First-principles data

compound & system & functional & remark & result \\
\hline
InGaZnO4 (amorphous) & Zn atom (bonded to 5 O; 3.91 Å from the defect) at interstitial H (charge -1; as H on metal; nearest metals Zn at 1.6 Å, In at 1.9 Å, Zn at 2.6 Å, Ga at 3.0 Å and In at 3.3 Å) & HSE06 on r2SCAN geometries & such values missed their lab check; a learned potential made the glass; usually not the lowest form at this charge & electric quadrupole interaction constant C_Q(⁶⁷Zn) 23.5 MHz \\
amorphous In-Ga-Zn oxide (In:Ga:Zn = 2:1:1) & Zn atom (bonded to 4 O; 3.26 Å from the defect) at an O vacancy (charge 0; the missing O was bonded to 1 In and 2 Ga; nearest metals In at 1.5 Å, Ga at 1.7 Å, Ga at 2.8 Å, Zn at 3.2 Å and Zn at 3.3 Å) & LAK on r2SCAN geometries & such values missed their lab check; a learned potential made the glass & electric quadrupole interaction constant C_Q(⁶⁷Zn) -30.9 MHz \\
amorphous In-Ga-Zn oxide (In:Ga:Zn = 1:1:2) & Zn atom (bonded to 5 O; 3.52 Å from the defect) at interstitial H (charge -1; as H on metal; nearest metals Zn at 1.7 Å, In at 2.1 Å, Zn at 2.3 Å, Ga at 2.6 Å and In at 3.2 Å) & LAK on r2SCAN geometries & such values missed their lab check; a learned potential made the glass; usually not the lowest form at this charge & electric quadrupole interaction constant C_Q(⁶⁷Zn) 33.0 MHz \\
amorphous mixed oxide of indium, gallium and zinc in the atomic proportions 4:2:3 & Zn atom (bonded to 4 O; 3.83 Å from the defect) at an O vacancy (charge +2; the missing O was bonded to 1 In, 1 Ga and 1 Zn; nearest metals Zn at 2.2 Å, In at 2.2 Å, Ga at 2.3 Å, Zn at 3.3 Å and In at 3.4 Å) & LAK on r2SCAN geometries & such values missed their lab check; a learned potential made the glass & electric quadrupole interaction constant C_Q(⁶⁷Zn) -18.2 MHz \\
amorphous gallium zinc oxide with an atomic Ga:Zn ratio of 1:5 & Zn atom (bonded to 4 O at 1.89 to 2.03 Å), quenched sample no. 1, free of defects & LAK on r2SCAN geometries & such values missed their lab check; a learned potential made the glass & electric quadrupole interaction constant C_Q(⁶⁷Zn) -6.4 MHz \\
amorphous In-Ga-Zn oxide (In:Ga:Zn = 1:3:6) & Zn atom (bonded to 6 O at 2.00 to 2.48 Å), defect-free, quenched sample 4 & r2SCAN with semicore states & such values missed their lab check; a learned potential made the glass & electric quadrupole interaction constant C_Q(⁶⁷Zn) -18.6 MHz \\
amorphous indium zinc oxide with an atomic In:Zn ratio of 1:3 & Zn atom (bonded to 4 O; 2.08 Å from the defect) at an O vacancy holding one H (charge -1; as H on metal; the missing O was bonded to 1 In and 3 Zn; nearest metals Zn at 1.5 Å, Zn at 2.0 Å, Zn at 2.1 Å, In at 2.1 Å and In at 3.5 Å) & r²SCAN & such values missed their lab check; a learned potential made the glass; it may ionize in a larger cell; metals trap two of the electrons, and in HSE06 such forms are almost never as stable as charge +1; the sign means little, as η is near 1 & electric quadrupole interaction constant C_Q(⁶⁷Zn) -29.6 MHz; quadrupole asymmetry parameter η 0.91 \\
amorphous gallium zinc oxide with an atomic Ga:Zn ratio of 2:1 & Zn atom (bonded to 5 O; 3.13 Å from the defect) at an O vacancy (charge +2; the missing O was bonded to 3 Ga; nearest metals Ga at 2.0 Å, Ga at 2.2 Å, Ga at 2.4 Å, Zn at 3.1 Å and Ga at 3.1 Å) & r²SCAN & such values missed their lab check; a learned potential made the glass & electric quadrupole interaction constant C_Q(⁶⁷Zn) 14.5 MHz; quadrupole asymmetry parameter η 0.20 \\
amorphous In-Zn oxide (In:Zn = 1:5) & Zn atom (bonded to 5 O; 3.82 Å from the defect) at interstitial H (charge +1; as a hydroxyl; nearest metals Zn at 2.3 Å, Zn at 2.4 Å, Zn at 2.4 Å, Zn at 2.5 Å and Zn at 2.9 Å) & r²SCAN & such values missed their lab check; a learned potential made the glass; includes a lasting rearrangement of the glass; the sign means little, as η is near 1 & electric quadrupole interaction constant C_Q(⁶⁷Zn) 16.2 MHz; quadrupole asymmetry parameter η 0.95 \\
amorphous In-Ga-Zn oxide (In:Ga:Zn = 1:1:4) & Zn atom (bonded to 4 O at 1.94 to 2.03 Å), defect-free, quenched sample 2 & HSE06 on r2SCAN geometries & such values missed their lab check; a learned potential made the glass & electric quadrupole interaction constant C_Q(⁶⁷Zn) 24.9 MHz \\
amorphous mixed oxide of indium, gallium and zinc in the atomic proportions 5:1:6 & Zn atom (bonded to 4 O at 1.94 to 2.00 Å), quenched sample no. 1, free of defects & HSE06 on r2SCAN geometries & such values missed their lab check; a learned potential made the glass; the sign means little, as η is near 1 & electric quadrupole interaction constant C_Q(⁶⁷Zn) -18.1 MHz \\